DFT (LDA) run on Ta4WPd3Se (P4/nmm, tetragonal) finished: μ_s (repulsion due to spin fluctuations) = 0.05
DFT (LDA) run on TiMo2C2 (R-3m, rhombohedral) finished: μ_s (repulsion due to spin fluctuations) = 0.12